Computed values

monoclinic NbOClBr₂ in C2; rVV10; mean electron mass 3.99 m_e
orthorhombic Cs₂KNaOAt₂ in Immm; DFT-HSE06; mean electron mass 0.31 m_e
Sr4Y3Sc5O16 in Pm; HSE12s; mean electron mass 0.76 m_e
monoclinic Ba₂HgO₂Br₂ in C2/m; DFT (LDA); mean electron mass 0.49 m_e
rhombohedral SrLa₂PbO₆ in R3̄; r²SCAN+rVV10; mean electron mass 0.64 m_e
Mg3ZnSTe3 in R3m; DFT-PBEsol; mean electron mass 0.15 m_e
rhombohedral Ag₂CaSrCl₆ in R3; revTPSS; mean electron mass 0.43 m_e
monoclinic BaBiSe₃ in C2/m; TASK; mean electron mass 0.19 m_e
rhombohedral Y₃GaAlSb₅ in R3m; DFT-r2SCAN; mean electron mass 0.07 m_e
tetragonal Fr₂MoOCl₅ in I4mm; DFT-r2SCAN; mean electron mass 2.25 m_e
orthorhombic Sn₃MgO₄ in Amm2; LAK; mean electron mass 0.32 m_e
orthorhombic InGaTe₅ in Cmc2₁; rVV10; mean electron mass 0.15 m_e
trigonal In₅GaP₆ in P31m; DFT-r2SCAN; mean electron mass 0.09 m_e
tetragonal CaCu₂SiO₄ in I4̄2m; DFT-r2SCAN; mean electron mass 0.41 m_e
LiCdTeI in R3m; DFT (LDA); mean electron mass 0.13 m_e
orthorhombic Mg₂Zn₂S₃Te in Amm2; optB86b-vdW; mean electron mass 0.19 m_e
tetragonal Sr₄CdO₅ in I4/mmm; DFT-r2SCAN; mean electron mass 0.47 m_e
orthorhombic GeSSe in I2₁2₁2₁; PBEsol+D3; mean electron mass 0.69 m_e
monoclinic Te₃SeO₈ in C2; MS-B86bl; mean electron mass 0.97 m_e
B1 sodium bromide, +2% [110] uniaxial strain, lateral dimensions fixed; rSCAN; mean electron mass 0.32 m_e
trigonal RbRhS₂ in P3̄m1; vdW-DF-cx; mean electron mass 0.43 m_e
Zn2HfO4 in C2/m; DFT (LDA); mean electron mass 0.34 m_e
cubic LiYPtSn in F4̄3m; DFT-r2SCAN (remark: doubtful); mean electron mass 1.12 m_e
tetragonal Cd₂SiGeN₄ in I4̄; TASK; mean electron mass 0.24 m_e
tetragonal lanthanum orthophosphate in I4₁/a; DFT-HSE06; mean electron mass 1.69 m_e
monoclinic Al₃PAsSb in Cm; DFT-r2SCAN; mean electron mass 0.33 m_e
monoclinic Lu₂BrClI₄ in Pm; HSE06+D3(BJ); mean electron mass 0.77 m_e
tetragonal Cu₂ZnCl₄ in P4̄2m; LDA (VWN); mean electron mass 0.32 m_e
monoclinic Cs₃RbAu₂As₂ in Pm; DFT-r2SCAN; mean electron mass 0.43 m_e
Sr2AlTaO6 in I4/m; HLE16; mean electron mass 1.17 m_e
tetragonal MgHgZn₂Se₄ in P4̄m2; GLLB-SC; mean electron mass 0.12 m_e
BeZnS2 in P-4m2; DFT-r2SCAN; mean electron mass 0.41 m_e